Computed values

LaCaSe<sub>2</sub> (space group No. 123) ((001) biaxial strain, ε = +1.5%) was studied in HSEsol+SOC, where its computed band gap equals 0.0 eV.